rhombohedral Co1 F6 Pt1 [R-3, No. 148], +1.6% (10-10) biaxial strain / revM11 / calculated E_gap 10.10 eV
rhombohedral Cu4 Ru1 [R-3m, No. 166] / r2SCAN+rVV10 / formation enthalpy 0.14 eV/atom
monoclinic B2 Ba1 Ca1 O5 [C2, No. 5] / SCAN+rVV10 / average electron effective mass 0.79 m_e
spinel ZnGa2O4 [Fd-3m], -1% uniaxial strain along [111] / r2SCAN+D3(BJ)-ATM / strain energy 0.957 meV atom⁻¹ / uniaxial stress (tension positive) -2.978 GPa
cubic Cr1 Ga1 Mn2 [Fm-3m, No. 225] / PBEsol (remark: doubtful) / cell volume per atom 11.3 Å^3/atom
tetragonal Br1 Cl4 I1 Rb2 Se1 [I4mm, No. 107], -1.2% (110) biaxial strain / r2SCANh / calculated lowest direct band-gap energy E_dir 2.804 eV
monoclinic F8 La1 Sr1 Y1 [C2, No. 5] / vdW-DF-cx (remark: doubtful) / average electron effective mass 6.75 m_e
trigonal Al1 In5 N6 [P3m1, No. 156] / HISS / calculated lowest direct band-gap energy E_dir 1.854 eV
tetragonal Ga2 Ge2 Y1 [I4/mmm, No. 139] / r2SCAN+D3(BJ)-ATM / cell volume per atom 20.0 Å^3/atom
rhombohedral As1 Ga1 Te2 [R-3m, No. 166] / PBEsol / cell volume per atom 25.3 Å^3/atom
tetragonal As1 Br2 F1 Sr3 [P4/mmm, No. 123] / PBEsol / ΘD (elastic) 246.5 K
hexagonal C2 Hf1 Si1 [P63mc, No. 186], with the lattice vectors of TiSiC2 / r2SCAN / calculated lowest direct band-gap energy E_dir 1.160 eV
rhombohedral C1 Hf2 Se1 [R3m, No. 160] / TM / calculated E_gap 0.00 eV
orthorhombic Co5 Ge4 Ir2 Ni1 [Fmm2, No. 42] / PBEsol / cell volume per atom 12.5 Å^3/atom
monoclinic Ba3 Co1 O6 [C2/m, No. 12] / optPBE-vdW / magnetic moment per atom 0.30 μ_B/atom
orthorhombic Al3 Li4 [Immm, No. 71] / PBEsol / formation enthalpy -0.10 eV/atom